{"formula": "Sc in place of Ti at the 180° domain wall on (100) in tetragonal BaTiO3", "case": "with a and b clamped to SrTiO3, charge -1, defect at (0.5, 0.5, 0.5) of the non-polar parent's cell, one defect per 65 Å² of wall", "xc": "r²SCAN on r²SCAN+rVV10 geometries", "remark": "not checked against measurements; uncorrected for its images' field, which can attract the wall", "binding energy to the wall (positive if they attract) [eV]": 0.031, "size of its energy difference between the two domains [eV]": 0.000}
{"formula": "P in place of N at the 180° domain wall on (10-10) in wurtzite AlN", "case": "the zigzag inversion boundary IDB*, charge 0, one defect per 185 Å² of wall", "xc": "r²SCAN on r²SCAN+rVV10 geometries", "remark": "not checked against measurements", "binding energy to the wall (positive if they attract) [eV]": 0.039, "size of its energy difference between the two domains [eV]": 0.000}
{"formula": "substitutional Ce_Hf defect at the (010) 180° domain wall of Pca2_1 Hf0.5Zr0.5O2", "case": "defect in charge state 0 at (0, 0, 0) of the nonpolar parent phase's cell, one per 53 Å² of wall, cations ordered in alternate (001) layers, tetragonal pattern conserved, polar layers in registry", "xc": "LDA on r²SCAN+rVV10 geometries", "remark": "not checked against measurements; the wall slides freely from some places", "binding energy to the wall (positive if they attract) [eV]": 0.395}
{"formula": "hafnium substituting for zinc at the 180-degree domain wall on (21-30) in wurtzite ZnO", "case": "stepped IDB* (a kink each 2½ cells), propagating through movement of those kinks, net defect charge +2, one defect in each 89 Å² of wall", "xc": "r²SCAN on r²SCAN+rVV10 geometries", "remark": "not checked against measurements; uncorrected for its images' field, which can attract the wall", "binding energy to the wall (positive if they attract) [eV]": 0.289, "size of its energy difference between the two domains [eV]": 0.000}
{"formula": "Ba in place of Al at the 180° domain wall on (11-20) in wurtzite AlN", "case": "the armchair inversion boundary, charge -1, one defect per 107 Å² of wall", "xc": "LDA on r²SCAN+rVV10 geometries", "remark": "not checked against measurements; a deeper place may be missing; uncorrected for its images' field, which can attract the wall", "binding energy to the wall (positive if they attract) [eV]": 0.065}